First-principles data

compound & case & functional & remark & result \\
\hline
Σ19 (331)[1-10] symmetric tilt grain boundary in rock-salt HfN & - & GGA-PBEsol & not checked against measurements & grain boundary energy 2.214 J m-2 \\
the Σ5 (430)/(100)[001] asymmetric tilt grain boundary in fcc Rh & - & GGA-PBEsol & the same calculation in r2SCAN missed its lab check & grain boundary energy 1.778 J m-2 \\
Σ79 (11 1 6)[11-2] symmetric tilt grain boundary in bcc Ta & - & r²SCAN & this method missed its lab check & grain boundary energy 1.592 J m-2; excess volume per area, ΔV/A 0.23 Å \\
Σ43 (335)[1-10] symmetric tilt grain boundary in fluorite CoSi2 & - & RPBE & not checked against measurements; may include another fault beside the boundary; a lower structure may exist; may depend on the cell's size & grain boundary energy 0.946 J m-2 \\
Σ33 (441)[1-10] symmetric tilt grain boundary in rock-salt MgO & - & r²SCAN & not checked against measurements & grain boundary energy 2.248 J m-2; GB excess volume per unit area 0.26 Å \\
asymmetric 48.9° grain boundary (1 -4 0)/(-10 -2 7) (Σ51) in L12 Al3Li & - & r²SCAN & not checked against measurements & grain boundary energy 0.59 J m-2 \\
the Σ59 (7-13)[11-2] symmetric tilt grain boundary in rock-salt TiN & - & GGA-PBEsol & not checked against measurements & grain boundary energy 2.514 J m-2 \\
asymmetric Σ3 [1$\bar{1}$0] tilt grain boundary with (771)/(113) boundary planes in fcc Au & - & r²SCAN & this method missed its lab check & grain boundary energy 0.177 J m-2; excess volume per area, ΔV/A 0.17 Å \\
Σ51 (772)[1-10] symmetric tilt grain boundary in bcc W & - & r²SCAN & this method missed its lab check & grain boundary energy 2.699 J m-2; excess volume per area, ΔV/A 0.32 Å \\
the Σ11 (110) twist grain boundary in fcc Al & - & r²SCAN & this method missed its lab check & grain boundary energy 0.691 J m-2; excess volume per area, ΔV/A 0.44 Å \\
Σ21 (4-21)[11-2] symmetric tilt grain boundary in bcc Mo & - & RPBE & the same calculation in r2SCAN missed its lab check & grain boundary energy 1.949 J m-2 \\
the Σ3 (55-1)/(117)[1-10] asymmetric tilt grain boundary in diamond-cubic C & - & GGA-PBEsol & not checked against measurements; the boundary was relaxed in a higher electronic state & grain boundary energy 2.923 J m-2 \\
twin boundary on the (11$\bar{2}$4) plane of WC-type MoP & - & r²SCAN & not checked against measurements & grain boundary energy 1.825 J m-2; excess volume per area, ΔV/A 0.28 Å \\
Σ5 [001] (430)/(100) asymmetrical tilt grain boundary in face-centered cubic iridium & - & RPBE & the same calculation in r2SCAN missed its lab check & grain boundary energy 1.661 J m-2 \\
(530) symmetrical tilt grain boundary with a Σ17 misorientation about [001] in face-centred cubic copper & - & GGA-PBEsol & the same calculation in r2SCAN missed its lab check & grain boundary energy 0.964 J m-2 \\
Σ41 (443)[1-10] symmetric tilt grain boundary in CsCl-type RuAl & - & r²SCAN & not checked against measurements & grain boundary energy 1.522 J m-2; excess volume per area, ΔV/A 0.32 Å \\
(11-22)[1-100] symmetric tilt grain boundary in AlB2-type TiB2 & - & RPBE & not checked against measurements & grain boundary energy 2.149 J m-2 \\
(212) twin boundary in rutile SnO2 & - & GGA-PBEsol & not checked against measurements & grain boundary energy 1.211 J m-2 \\
Σ3 (44$\bar{5}$)/($\bar{2}$$\bar{2}$7)[1$\bar{1}$0] asymmetric tilt grain boundary in CsCl-type IrAl & - & r²SCAN & not checked against measurements & grain boundary energy 0.831 J m-2; excess volume per area, ΔV/A 0.40 Å \\
Σ59 (7-13)[11-2] symmetric tilt grain boundary in rock-salt TaC & - & GGA-PBEsol & not checked against measurements & grain boundary energy 2.463 J m-2 \\
the (113) twin boundary in C54 TiSi2 & with a the shortest axis and c the longest & r²SCAN & not checked against measurements & grain boundary energy 1.369 J m-2; GB excess volume per unit area 0.22 Å \\
(11$\bar{2}$2)[1$\bar{1}$00] symmetrical tilt boundary in hexagonal close-packed rhenium & - & r²SCAN & this method missed its lab check & grain boundary energy 0.581 J m-2; excess volume per area, ΔV/A 0.09 Å \\
symmetric Σ17 (223) tilt boundary about [1$\bar{1}$0] in diamond-structured Si & - & GGA-PBEsol & not checked against measurements; a lower structure may exist; may depend on the cell's size & grain boundary energy 0.415 J m-2 \\
Σ5 (001) twist grain boundary in C11b WSi2 & - & RPBE & not checked against measurements; a lower structure may exist & grain boundary energy 2.109 J m-2 \\